Calculated properties

Q: What does r2SCAN+rVV10 give for the reaction Ir(acac)3 → IrC5H7O2* + C5H7O2* + C5H7O2* (in which further bonds part too; Ir(acac)3 = tris(acetylacetonato)iridium) on bare TiN(100) (1.78 nm² cell) (remark: not checked against measurements; other bonds change too)?
A: The reaction energy (from the separated reactants to the adsorbed products, with the surface annealed) is -5.56 eV.

Q: What does optB88-vdW//r2SCAN+rVV10 give for the reaction O-H* + RuCp2 → O-Ru(C5H5)* + CpH (RuCp2 = bis(cyclopentadienyl)ruthenium) on hydroxyl-covered (-111) face of monoclinic-phase HfO<sub>2</sub> with 2.3 singly coordinated and 2.3 bridging OH species per nm² (A = 1.31 nm² per cell) (remark: not checked against measurements; the reference surface relaxed to a lower form)?
A: The reaction energy (from the separated reactants to the adsorbed products) is 0.41 eV, the reaction energy (from the separated reactants to the separated products) is 1.86 eV, the reaction energy (from the separated reactants to the separated products, with the surface annealed) is 0.69 eV and the desorption energy of the gaseous product is 1.45 eV.

Q: What does HSE06-D3(BJ)//r2SCAN+rVV10 give for the reaction O-H* + AlH3(NMe3) → O-AlH2(NMe3)* + H2 (AlH3(NMe3) = trihydrido(trimethylamine)aluminium) on amorphous SiO2 with 4.1 OH per nm² (1.45 nm² cell) (remark: not checked against measurements; one patch of a glass that a learned potential made; the slab has a lower form)?
A: The reaction energy (from the separated reactants to the adsorbed products) is -2.33 eV, the reaction energy (from the separated reactants to the separated products) is -2.25 eV and the desorption energy of the gaseous product is 0.09 eV.

Task: estimate the optB88-vdW//r2SCAN+rVV10 result for the reaction 2 PC8H18O3* → PC8H18O2* + PC8H17O3* + HO* at a full inhibitor layer of octylphosphonic acid (bound by OctPO3H2 → PC8H18O3* + ½ H2; 5.4 per nm²) on bare Cu(111) (1.48 nm² cell) (remark: r2SCAN+rVV10 missed its lab check on layers' densities and losses; other bonds change too; the products may lie far above their lowest places).
Answer: reaction energy (to the adsorbed products) 2.22 eV

Q: What does HSE06-D3(BJ)//r2SCAN+rVV10 give for the reaction O-H* + Ru(EtCp)2 → O-Ru(EtCp)* + EtCpH (Ru(EtCp)2 = bis(ethylcyclopentadienyl)ruthenium) at a full inhibitor layer of butylphosphonic acid (bound by BuPO3H2 + OH* → PC4H10O3* + H2O; 3.4 per nm²), less one molecule per cell, on amorphous MoO<sub>3</sub> with an OH density of 4.1 nm⁻², as a model of native Mo oxide (A = 1.46 nm² per cell) (remark: not checked against measurements; a spectator ligand has slipped on or left its metal; a structure isn't fully relaxed; its electronic state is in doubt; one patch of a glass that a learned potential made; the reference layer relaxed to a lower form)?
A: The reaction energy (from the separated reactants to the adsorbed products) is 1.74 eV.

Q: What does RPBE//r2SCAN+rVV10 give for the reaction C5H14NSi* → CH2* + C4H12NSi* at a full inhibitor layer of (dimethylamino)trimethylsilane (bound by SiMe3(NMe2) → SiC5H14N* + ½ H2; 2.0 per nm²) on bare W(110) surface (A = 1.48 nm² per cell) (remark: r2SCAN+rVV10 missed its lab check on layers' densities and losses; the products may lie far above their lowest places)?
A: The reaction energy (to the adsorbed products) is 0.00 eV.

Q: What does rev-vdW-DF2//r2SCAN+rVV10 give for the reaction C11H19O2* + H2 → Hthd + H* at a full inhibitor layer of 2,2,6,6-tetramethyl-3,5-heptanedione (enol) (bound by Hthd + OH* → C11H19O2* + H2O; 1.8 per nm²) on OH-terminated amorphous Al<sub>2</sub>O<sub>3</sub> (7.2 OH nm⁻²) (A = 1.11 nm² per cell) (remark: r2SCAN+rVV10 missed its lab check on layers' densities and losses; one patch of a glass that a learned potential made; the slab has a lower form)?
A: The reaction energy (from the separated reactants to the adsorbed products) is 1.79 eV, the reaction energy (from the separated reactants to the separated products) is 2.27 eV and the desorption energy of the gaseous product is 0.47 eV.

Task: estimate the r2SCAN+rVV10 result for the reaction [C4H9S]* + MoO2Cl2 → Cl* + [C4H9S]MoO2Cl* at a full inhibitor layer of butanethiol (bound by BuSH + OH* → C4H9S* + H2O; 3.0 per nm²) on hydroxylated monoclinic ZrO<sub>2</sub> (-111) surface with a bridging OH density of 4.5 nm⁻² (A = 1.33 nm² per cell) (remark: not checked against measurements; in the adsorbed product the ligand only bridges to the surface).
Answer: reaction energy (from the separated reactants to the adsorbed products) -2.33 eV

Task: estimate the HSE06-D3(BJ)//r2SCAN+rVV10 result for the reaction Hf(NEtMe)4 → Hf(NEtMe)3* + NEtMe* (opening one of the surface's Si-N bonds; Hf(NEtMe)4 = tetrakis(ethylmethylamido)hafnium) on a-Si<sub>3</sub>N<sub>4</sub> (F: 4.3 nm⁻², NH: 4.3 nm⁻²) (A = 1.16 nm² per cell) (remark: not checked against measurements; its edge-sharing tetrahedra may be unusually reactive; one patch of a glass that a learned potential made; the slab has a lower form).
Answer: reaction energy (from the separated reactants to the adsorbed products) -1.61 eV

Task: estimate the optB88-vdW//r2SCAN+rVV10 result for the reaction Ru(tmm)(CO)3 → Ru(tmm)(CO)2* + CO (Ru(tmm)(CO)3 = tricarbonyl(trimethylenemethane)ruthenium) on Si(110) covered by a monolayer of hydrogen (one atom bound to each uppermost Si) (A = 1.25 nm² per cell) (remark: not checked against measurements).
Answer: reaction energy (from the separated reactants to the adsorbed products) 0.44 eV, reaction energy (from the separated reactants to the separated products) 0.64 eV and desorption energy of the gaseous product 0.19 eV

Q: What does r2SCAN+rVV10 give for the reaction MoO2Cl2 → MoO2Cl2* (between the inhibitors) at a full inhibitor layer of 1-octanethiol (bound by OctSH → C8H17S* + ½ H2; 5.9 per nm²), less one molecule per cell, on bare Mo(110) surface (A = 1.54 nm² per cell) (remark: not checked against measurements; the reference layer relaxed to a lower form)?
A: The reaction energy (from the separated reactants to the adsorbed products) is -3.27 eV.